Calculated properties

AlHf2C MAX phase, element: Al
functional: r2SCAN, harmonic
square root of the one-axis MSD of aluminum atoms at 298 K calculated with the r²SCAN functional: 0.102 angstrom